DFT results

PW91 predicts that K$_{10}$N$_3$Br [#187] has a minimum optical phonon frequency ω$_{min}$ at the Γ point (imaginary modes negative) of -39.10 cm-1.
MACE-MPA-0 (machine-learned potential) gives W$_3$Mo [#166] (-1% equibiaxial strain in (0001)) an E(ε) − E(0) of 5.350 meV per atom and an average of the two in-plane principal stresses (tension taken as positive) of -5.480 GPa.